Crystal; Case; Method; Remark; O 1s binding energy (referenced to the vacuum level of the adsorbate-free surface, calibrated to one measured line) [eV]; ΔBE(O 1s) vs. the substrate peak [eV]
SiO2(101) (α-cristobalite, single SiOH: 4.9 nm⁻²); "O atom (in Cl3MoO; bonded to Mo) of the adsorbed product of the step O-H* + MoOCl4 → O-MoOCl3* + HCl, coverage 0.61 per nm²"; HSE06 ΔSCF on r2SCAN+rVV10 geometries; "its lab check passed, but had no case like this; the product may have lower forms; less sure, as electrons probably drifted into a level that the hole pulls down"; 538.63; 0.68
clean (001) face of HfO2 in the monoclinic phase; O atom (bonded to Mo) of intact adsorbed MoO2Cl2, coverage 0.95 per nm²; PBEsol ΔSCF on r2SCAN+rVV10 geometries; "its lab check passed, but had no case like this; the surface is metastable, as it has a lower form; partly dissociated, with a bond stretched by over 18%; at best metastable, as a reacted form is lower; a bond of the surface opens"; 536.43; 0.25
amorphous Al2O3 with a surface OH density of 7.2 nm⁻²; "surface O atom (bonded to H and Al, and to Zn of the adsorbate; 0.2 Å below the adsorbate-free surface's top heavy atom) beside reacted ZnEt2 (split into C2H5Zn (on O) and C2H5 (on Al)), coverage 0.45 per nm²"; PBEsol ΔSCF on r2SCAN+rVV10 geometries; "its lab check passed, but had no case like this; one small patch, and a learned potential made the glass; the surface is metastable, as it has a lower form; other products may be lower"; 537.16; 1.12